We ran r2SCAN+rVV10 on the hexagonal BiBa3BO3 (0001) surface (P6_3/mmc) (remark: may be polar) and found that its surface formation energy is 0.8 J/m2.

We ran r2SCAN meta-GGA on the trigonal Ac2O3 (0001) surface (P-3m1) and found that its surface formation energy is 0.8 J/m2.

We ran r2SCAN+rVV10 on the trigonal Al2CaSi2 (01-11) surface (P-3m1) and found that its surface formation energy is 0.8 J/m2.

When the tetragonal Cu2TlS2 (001) surface (I4/mmm) (another cut) is calculated with DFT (PBE), the surface formation energy is 0.3 J/m2.

We ran r2SCAN+rVV10 on the rhombohedral IrCoNa2S4 (01-15) surface (R-3m) (no spin) (remark: may be polar) and found that its surface formation energy is 0.9 J/m2.

When the tetragonal GaLiSi2N4 (110) surface (I-4) is calculated with r2SCAN meta-GGA, the surface formation energy is 2.9 J/m2.

When the CsCl-type ZnSc (111) surface is calculated with DFT (PBE), the surface formation energy is 1.4 J/m2.

When the rhombohedral La2NaH2S2 (01-18) surface (R-3m) is calculated with r2SCAN meta-GGA, the surface formation energy is 0.6 J/m2.

We ran r2SCAN meta-GGA on the (100) surface of Sc5CO4 (I4/m) and found that its surface formation energy is 1.6 J/m2.

When the orthorhombic PtMo (101) surface (Pmma) is calculated with DFT (PBE), the surface formation energy is 2.7 J/m2.

When the monoclinic CaN (100) surface (C2/m) is calculated with r2SCAN+rVV10 (remark: may be polar), the surface formation energy is 0.8 J/m2.

When the tetragonal IrBaSi3 (110) surface (I4mm) is calculated with DFT (PBE), the surface formation energy is 0.9 J/m2.